Simulation summary

| compound | symmetry | method | result |
|---|---|---|---|
| CdIn4P4Se | R3m | PET-OMat-S (machine-learned potential) | G_H 27.34 GPa; isotropic Young's modulus in the Voigt–Reuss–Hill (VRH) scheme 70.39 GPa; elastic constant C11 97.72 GPa; elastic constant C12 36.45 GPa; elastic constant C13 30.61 GPa; elastic constant C33 106.2 GPa |
| FrRbCu2Te2 | Cm | PET-MAD-S 1.6 (machine-learned potential) | G_H 9.44 GPa; isotropic Young's modulus in the Voigt–Reuss–Hill (VRH) scheme 24.35 GPa; isotropic Poisson ratio (VRH) 0.290; polycrystalline longitudinal sound velocity 2.409 km s⁻¹; transverse sound velocity v_t of the polycrystalline aggregate 1.310 km s⁻¹; elastic Debye temperature θ_D 133.3 K |
| ordered Al0.6Ga0.4P | Imm2 | PBEsol | G_H 48.42 GPa; isotropic Young's modulus in the Voigt–Reuss–Hill (VRH) scheme 122.3 GPa; isotropic Poisson ratio (VRH) 0.263; theoretical Vickers hardness (H_v, empirical model) 7.311 GPa; polycrystalline longitudinal sound velocity 7.007 km s⁻¹; transverse sound velocity v_t of the polycrystalline aggregate 3.974 km s⁻¹ |
| cadmium lead oxide (CdPbO3) | R-3 | PBEsol | G_H 37.92 GPa; isotropic Young's modulus in the Voigt–Reuss–Hill (VRH) scheme 103.3 GPa; elastic constant C11 217.3 GPa; elastic constant C12 126.6 GPa; elastic constant C13 86.05 GPa; elastic constant C33 139.8 GPa |
| TiCoPtGa intermetallic | I-4m2 | PET-OMat-S (machine-learned potential) | G_H 63.06 GPa; isotropic Young's modulus in the Voigt–Reuss–Hill (VRH) scheme 169.5 GPa; elastic constant C11 217.7 GPa; elastic constant C12 175.1 GPa; elastic constant C13 139.8 GPa; elastic constant C33 285.9 GPa |
| Fe2PdMnCo5 intermetallic | Cm | PET-OMat-S (machine-learned potential) | G_H 121.1 GPa; isotropic Young's modulus in the Voigt–Reuss–Hill (VRH) scheme 257.4 GPa; frequency of the highest optical mode at Γ in the computed cell 275.5 cm-1; mixing enthalpy with respect to C2/m Fe2PdMn6 and C2/m Fe2PdCo6 28.10 meV atom⁻¹; isotropic Poisson ratio (VRH) 0.063; polycrystalline longitudinal sound velocity 5.211 km s⁻¹ |
| Mg6TeSe5 | C2/m | PBEsol | G_H 41.34 GPa; isotropic Young's modulus in the Voigt–Reuss–Hill (VRH) scheme 101.3 GPa; frequency of the highest optical mode at Γ in the computed cell 321.1 cm-1; mixing enthalpy with respect to Fm-3m MgSe and Fm-3m MgTe 16.42 meV atom⁻¹; isotropic Poisson ratio (VRH) 0.225; polycrystalline longitudinal sound velocity 5.162 km s⁻¹ |
| Co3Ni5Cu2 | P3m1 | SevenNet-l3i5 (machine-learned potential) | G_H 72.95 GPa; isotropic Young's modulus in the Voigt–Reuss–Hill (VRH) scheme 197.0 GPa; elastic constant C11 342.2 GPa; elastic constant C12 200.1 GPa; elastic constant C13 137.8 GPa; elastic constant C33 346.5 GPa |
| FeCo4Pd2Pt3 intermetallic | Pmm2 | PET-OMat-S (machine-learned potential) | G_H 88.36 GPa; isotropic Young's modulus in the Voigt–Reuss–Hill (VRH) scheme 221.9 GPa; frequency of the highest optical mode at Γ in the computed cell 222.8 cm-1; mixing enthalpy with respect to Pmmm FeCo4Pt5 and Pmmm FeCo4Pd5 -5.005 meV atom⁻¹; isotropic Poisson ratio (VRH) 0.256; polycrystalline longitudinal sound velocity 4.484 km s⁻¹ |
| ScRu4Sn3 | I4/mmm | PET-OMat-S (machine-learned potential) | G_H 85.78 GPa; isotropic Young's modulus in the Voigt–Reuss–Hill (VRH) scheme 220.8 GPa; elastic constant C11 288.7 GPa; elastic constant C12 126.0 GPa; elastic constant C13 103.7 GPa; elastic constant C33 308.1 GPa |
| Ta7In | Cmmm | PET-MAD-S 1.6 (machine-learned potential) | G_H 54.59 GPa; isotropic Young's modulus in the Voigt–Reuss–Hill (VRH) scheme 146.4 GPa; isotropic Poisson ratio (VRH) 0.341 |
| Nb4Rh | R-3m | PET-OMat-S (machine-learned potential) | G_H 61.40 GPa; isotropic Young's modulus in the Voigt–Reuss–Hill (VRH) scheme 166.1 GPa; elastic constant C11 265.3 GPa; elastic constant C12 150.4 GPa; elastic constant C13 147.2 GPa; elastic constant C33 265.7 GPa |